Calculated properties

RPBE//rev-vdW-DF2 run on MoH(NH2)Cp2 adsorbed on Mo/N-terminated β-Mo2N(001) (remark: the same calculation in rev-vdW-DF2 missed its lab check; some starts fell apart, so it may be short-lived) finished: formation energy referenced to solid Mo and gas-phase CH4, NH3 and H2 = 11.95 eV
transition-state theory on r2SCAN+rVV10 run on amorphous Ta2O5 with 4.7×10¹⁴ OH/cm², reaction Hf(NEtMe)4 → Hf(NEtMe)3* + NEtMe* (Hf(NEtMe)4 = tetrakis(ethylmethylamido)hafnium), 1.27 nm² slab cell, gas phase at 10 Pa (remark: this method missed its lab check on sticking probabilities; crowded by its periodic images; one patch of a glass that a learned potential made; other bonds change too; the product can fall back, so it assumes a further step that takes 1 s; the slab has a lower form; with estimated vibrations) finished: log10 of the site-normalised net rate (s⁻¹) at 150 °C, parallel reactions not considered = -3.6, log10 of the site-normalised net rate (s⁻¹) at 250 °C, parallel reactions not considered = -3.0, log10 of the site-normalised net rate (s⁻¹) at 350 °C, parallel reactions not considered = -4.8, log10 of the site-normalised net rate (s⁻¹) at 450 °C, parallel reactions not considered = -6.7
r2SCAN+rVV10 run on HBr adsorbed on Si0.5Ge0.5(100)-(2×1), with one Cl on each dimer atom, coverage 0.82 per nm², intact (remark: one random arrangement of the alloy) finished: shortest adsorbate-surface H(ads)···Cl(surf) contact (non-bonded) = 2.64 Å, largest adsorption-induced change in Br-H bond length = 0.004 Å
RPBE-D3//r2SCAN+rVV10 run on PH3 on Si-CH3-terminated α-cristobalite SiO2(101) (4.9 Si-CH3 per nm²), undissociated, 0.61 molecules/nm² (remark: not checked against measurements) finished: adsorption energy, negative when adsorption is favourable = -0.21 eV
r2SCAN + T-matrix and Boltzmann transport run on wurtzite BeO (space group P6_3mc, hexagonal), In_Be center, charge state -1, free-carrier scattering neglected, directionally averaged (remark: this method missed its lab check on dopants that give free carriers; the defect's scattering is probably a little low) finished: defect density required to reduce the lattice thermal conductivity by 10% at 300 K = 2.8e+18 cm⁻³, defect density required to reduce the lattice thermal conductivity by 50% at 300 K = 3.4e+19 cm⁻³
transition-state theory on optB88-vdW//r2SCAN+rVV10 run on amorphous Al2O3 with 7.2×10¹⁴ OH/cm², MoO2Cl2 adsorbed on a full inhibitor layer of pyridine (bound by pyridine → pyridine*; 0.9 per nm²), in-plane cell area 1.11 nm² (remark: not checked against measurements; one patch of a glass that a learned potential made; the slab has a lower form; with estimated vibrations) finished: Arrhenius Ea for molecular desorption at 400 °C = 1.59 eV, 250 °C rate constant for desorption as the intact molecule, as log10(k/s⁻¹) = 1.9, 400 °C rate constant for desorption as the intact molecule, as log10(k/s⁻¹) = 5.4, 550 °C rate constant for desorption as the intact molecule, as log10(k/s⁻¹) = 7.5
scalar-relativistic ωB97M-V run on free pair of neutral iron and osmium atoms, lowest-energy state found, zero impact parameter, as a function of c.m. collision energy (remark: not checked against measurements; lacks spin-orbit coupling, which matters here) finished: classical turning point at 1 eV = 1.812 Å, classical turning point at 3 eV = 1.675 Å, classical turning point at 10 eV = 1.465 Å, classical turning point at 30 eV = 1.274 Å, classical turning point at 100 eV = 1.054 Å
HSE06 on r2SCAN geometries run on InGaZnO4 (amorphous, low density, 5.53 g/cm³), O atom (bonded to 1 In, 1 Ga and 2 Zn; 2.92 Å from the defect) at interstitial H (charge +1; as a hydroxyl; nearest metals Zn at 2.5 Å, In at 2.6 Å, In at 2.6 Å, In at 2.7 Å and Ga at 2.9 Å) (remark: such values missed their lab check; a learned potential made the glass; the sign means little, as η is near 1) finished: electric quadrupole coupling constant C_Q of the O-17 nucleus = 2.95 MHz
RPBE on rescaled PBEsol geometries run on cubic NiAl (space group Pm-3m, cubic), [011]-oriented step edge on the aluminum-terminated (100) face, unreconstructed, one layer high, from the vicinal (5 -1 1) surface with terraces 10.1 Å wide, second lowest-energy edge termination in PBEsol at midway chemical potentials, whose least coordinated atom is Al with 6 neighbours, stoichiometric (remark: the same calculation in r2SCAN+rVV10 missed its lab check) finished: step formation energy E_step per unit cell along the step = 312 meV, ledge energy per unit length = 75.7 meV/Å
r2SCAN ΔSCF on r2SCAN+rVV10 geometries run on hydroxylated monoclinic HfO2(-111) surface (2.3 terminal OH/nm², 2.3 bridging OH/nm²), C atom (in C8H13HfO; bonded to 3 C and Hf) of the adsorbed product of the step O-H* + Hf(MeCp)2Me(OMe) → O-Hf(MeCp)Me(OMe)* + MeCpH, adsorbed at a surface density of 0.76 × 10¹⁴ per cm² (remark: not checked against measurements; the product may have lower forms) finished: core-level C 1s binding-energy shift (relative to C bonded to 3 C and Hf in gaseous Hf(MeCp)2Me(OMe)) = -0.18 eV, initial-state part of the C 1s shift (relative to C bonded to 3 C and Hf in gaseous Hf(MeCp)2Me(OMe)) = 0.59 eV, final-state (screening) part of the C 1s shift (relative to C bonded to 3 C and Hf in gaseous Hf(MeCp)2Me(OMe)) = -0.77 eV
DFT (PBEsol) run on rutile TiO2, (001) film at +1% biaxial strain, space group I212121 (remark: not checked against measurements; its symmetry isn't settled) finished: strain energy E_strain relative to the zero-stress cell = 6.3 meV per formula unit, mean in-plane stress (positive for tension) = 3.1 GPa
RPBE on rescaled r2SCAN geometries run on orthorhombic NiSi (space group Pnma, orthorhombic), isolated 1.17 nm thick (010) slab, 7 atomic layers thick, [100] transport direction, T = 300 K (remark: not checked against measurements) finished: ballistic conductance per width G/W at -0.2 eV relative to the Fermi level = 8.86 G₀/nm, ballistic conductance per width G/W at -0.1 eV relative to the Fermi level = 9.21 G₀/nm, ballistic conductance per width G/W at +0.1 eV relative to the Fermi level = 9.20 G₀/nm, ballistic conductance per width G/W at +0.2 eV relative to the Fermi level = 8.76 G₀/nm
scalar-relativistic r2SCAN run on free pair of neutral yttrium and hafnium atoms, energetically lowest electronic state obtained finished: energy of the second-lowest electron configuration found relative to the lowest at r = 1.5 Å = 0.31 eV, energy of the second-lowest electron configuration found relative to the lowest at r = 1.6 Å = 0.02 eV, energy of the second-lowest electron configuration found relative to the lowest at r = 1.8 Å = 0.40 eV, energy of the second-lowest electron configuration found relative to the lowest at r = 2 Å = 0.17 eV, energy of the second-lowest electron configuration found relative to the lowest at r = 2.2 Å = 0.27 eV
r2SCAN meta-GGA run on H at the Σ13 (510)[001] STGB in fcc Cu, area per solute atom of 0.98 nm² (remark: not checked against measurements) finished: E(solute at its most stable site on either fracture surface) − E(solute on an interstitial site in bulk Cu) = -0.71 eV
r2SCAN meta-GGA run on c-BAs, Ti_B center, charge state +1 (remark: such values missed their lab check) finished: initial-state chemical shift of the As 3d binding energy with respect to the defect-free host, averaged over 3 atoms located 2.3 Å from the center of the defect = 0.13 eV, initial-state As 3d core-level shift ΔEB with respect to the perfect crystal for the atom at 2.8 Å from the defect centre = -0.04 eV, initial-state chemical shift of the As 3d binding energy with respect to the defect-free host, averaged over 3 atoms located 3.2 Å from the center of the defect = 0.62 eV, initial-state chemical shift of the As 3d binding energy with respect to the defect-free host, averaged over 2 atoms located 4.7 Å from the center of the defect = 0.44 eV
optB88-vdW//rev-vdW-DF2 run on elementary step cyclo[C(CH2CH3)CH2CH2CHCHCH]* → cyclo[C(CH2CH3)CH2CHCHCHCH]* + H* on the Mo(110) surface (remark: not checked against measurements) finished: reaction energy at infinite separation of the adsorbed species = -0.48 eV